PBEsol ΔSCF on r2SCAN geometries predicts that a complex of a H interstitial and an In-on-Zn substitution in ZnSe (charge 0, atom: Se with 3 Zn at 2.46 Å and 1 In at 2.84 Å, 2.8 Å from the defect) (remark: such values missed their lab check, which had only other elements) has a Se 3d XPS chemical shift relative to the defect-free host of -0.07 eV.